Calculated properties

We ran r2SCAN+rVV10 on the (0001) facet of TlHfTe2 in R-3m, #166 and found that its surface energy γ is 0.1 J/m². When cuprite Cu2O is calculated with DFT-HSE06, the κ_L along the highest-κ_L direction (BTE, HSE06, 300 K) is 8.02 W m⁻¹ K⁻¹. When the (210) facet of Cu3AsSe2S2 in C2, #5 is calculated with DFT-r2SCAN, the surface energy γ is 0.3 J/m². We ran r2SCAN+rVV10 on Li2BaMg2Ge2 in R-3m and found that its magnetic moment is 0.0 μB/atom. We ran DFT-r2SCAN on Fe8Al3 in R-3m and found that its maximum local moment m_max is 2.66 μB, its μ_0M is 1.70 T, its magnitude of the spin polarization at the Fermi level is 52 % and its energy gain of the FM state over the most stable alternative spin configuration is 40 meV per magnetic atom. We ran DFT-r2SCAN on SrTe3O8 in P4_2/m, #84 and found that its bulk modulus K is 97 GPa. We ran r2SCAN+rVV10 on HgZn2SeS2 in Cmc2_1, #36 and found that its V/N is 22 Å3/atom. We ran DFT-r2SCAN on the (110) facet of TiCu3Zn in Cmcm, #63 and found that its work function Φ is 4.0 eV. We ran r2SCAN+rVV10 on the (100) facet of Cu2GeSe4 in I-42m, #121 and found that its surface energy γ is 0.5 J/m². When wurtzite BeTe in P63mc is calculated with HSE06+D3, the calculated smallest direct gap is 3.67 eV, the volumetric mass density is 5.34 g/cm^3 and the signed distance to the hull of all other phases (positive above) is 7 meV atom⁻¹. Measurements on BeTe (F-43m) find a smallest direct gap of 4.1 eV (298 K). Measurements on BeTe (zincblende, F-43m) find a density of 5.09 g/cm³ (calculated (X-ray) density). When YAg3O4 in Pm-3n, #223 is calculated with DFT-r2SCAN, the V/N is 14 Å3/atom. We ran rev-vdW-DF2 on Pr2Th3 in R-3m, #166 and found that its volumetric mass density is 9.95 g/cm^3, its signed distance to the hull of all other phases (positive above) is 17 meV atom⁻¹ and its density of states at the Fermi level is 1.39 per eV per atom.